DFT results

1. the transition state of the gas-phase abstraction Ir(EtCp)(CO)2 + CH3 → Ir(cyclo[C(CHCH3)CHCHCHCH])(CO)2 + CH4, doublet path: ωB97X-D3(BJ) magnitude of the imaginary frequency 1671 cm-1, total Hirshfeld charge on the first reactant's atoms 0.01 e, net spin population on the first reactant's atoms 0.46
2. Si-Si bond breaking in Si(OH)F-Si by H2O with H3PO4 assistance, edge site, ten-atom Si cage with H termination, (100)-face cluster model, aqueous, 3 additional explicit water molecules, 1 M etchant, associative mechanism: ωB97M-V/SMD//B3LYP-D4 (remark: this method missed its lab check; in ωB97M-V/SMD it lies below a neighboring minimum, so is no barrier from that side) Gibbs energy of the first transition state relative to the separated reactants (Si-O forms and H transfer, 25 °C) 72.9 kJ/mol
3. otherwise H-terminated Si(111), gain peak (mostly the antisymmetric B-H stretch of BH3 bonded to Si) in the infrared difference spectrum (after less before, reacting groups only, field normal to the surface, 20 cm-1 line width) of the step B2H6(g) → BH3* + BH3(g) (at two neighbouring top atoms (bare Si and bare Si)), A_cell = 1.2 nm²: r²SCAN+rVV10 (remark: the product may have lower forms) harmonic wavenumber 2501 cm-1
4. surface reaction MoCl5_ads → MoCl4_ads + Cl_ads on Mo(321) with 5.4 × 10¹⁴ cm⁻² of preadsorbed Si, lateral cell area: 1.11 nm²: rev-vdW-DF2 (remark: this method missed its lab check on clean surfaces' barriers; an adsorbed state may be short-lived; it may split as it lands) activation barrier from the adsorbed reactant 0.03 eV
5. O-deficient site (V_O) with added H close to the a-La2O3/a-SiO2 interface, 0.3 Å into the a-SiO2 from interface 1: HISS (remark: one site in one model; not checked against measurements) binding energy (positive if bound) relative to a free H atom (charge +1 before and after) 4.13 eV, binding energy (positive if bound) relative to a free H atom (charge 0 before and after) 1.84 eV, binding energy (positive if bound) relative to a free H atom (Fermi level at mid-gap of amorphous La2O3) 3.63 eV
6. near-interface H_i at the In0.5Ga0.5As(110)/Al2O3 interface, 0.1 Å into the In0.5Ga0.5As from interface 2, the lower (110) face of In0.5Ga0.5As against Al2O3, bonded to 1 As at charge +1, bonded to 1 Ga at charge -1: HSE06 (remark: one site in one model; its depth differs with its charge) net spin moment (charge state +1) 0.00 μB, length of the H atom's shortest bond, to As (charge state +1) 1.542 Å, intrinsic atomic orbital (IAO) charge of the H atom (charge state +1) -0.01 e
7. diffusion of the pair of substitutional B and a vacancy on Si sites along the (103)[010] symmetric tilt grain boundary in C11b MoSi2: PBEsol (remark: not checked against measurements) migration barrier (along [010]) 1.21 eV, migration barrier (along [-301]) 2.16 eV, migration barrier in the easiest direction minus the bulk's 0.60 eV, migration barrier in the easiest direction minus the bulk's, plus the segregation energy -1.43 eV
8. Ge(100)-(2×1) slab with one SH at the same end of every dimer in a row and one H at the opposite end, Si atom (in SiH3; bonded to 3 H, and to S of the surface) of the adsorbed product of the step S-H* + SiH3(NiPr2) → S-SiH3* + HNiPr2, adsorbed at an areal density of 0.78/nm²: r²SCAN ΔSCF on r²SCAN+rVV10 geometries (remark: its lab check passed, but had no case like this; the product may have lower forms) core-level Si 2p3/2 binding energy (from the vacuum level of the adsorbate-free surface, calibrated to one measured line) 105.73 eV